First-principles data

[r²SCAN] InZrN (Pnma): crystallographic density Dx = 6.09 g/cm^3, E_hull (compound itself excluded from the hull) = 679 meV per atom, cohesive energy per atom = 4.92 eV/atom, density of states at the Fermi level = 0.34 per eV per atom
[r²SCAN] BaHfTe2 (Cmcm) (remark: the magnetic order is undecided): maximum local magnetic moment = 0.12 μB, magnetisation μ0M = 0.00 T, Fermi-level spin polarization magnitude = 4 %
[r²SCAN+rVV10] C5H4 (P1): crystallographic density Dx = 1.45 g/cm^3, cohesive energy per atom = 5.41 eV/atom
[r²SCAN+rVV10] Au2O3Se3S (C2/m): E_f = -0.57 eV/atom
[r²SCAN] ZnZrO3 (Pc): E_f = -2.87 eV/atom
[r²SCAN] YRh(BO3)2 (C2/c): atomic volume = 9.6 Å³/atom
[r²SCAN+U] Fe3AsO6 (R3) (remark: the magnetic order is undecided): total magnetic moment per atom = 0.50 Bohr magnetons per atom
[r²SCAN] VMnB2 (Amm2): atomic volume = 8.8 Å³/atom
[r²SCAN+rVV10] In4Ga3P3Se6 (F222), (010) slab: E_surf = 0.56 J/m2
[the RPA on the spins' coupling (on r²SCAN+U's orbitals)] Cr2O3 (P6322): E_AFM − EFM (RPA) = -97 meV per magnetic atom
[r²SCAN] Sr3La2As4 (Cmc21): crystallographic density Dx = 4.72 g/cm^3, E_hull (compound itself excluded from the hull) = 63 meV per atom, cohesive energy per atom = 4.26 eV/atom
[r²SCAN] LaSc2N3 (P-3): atomic volume = 14.1 Å³/atom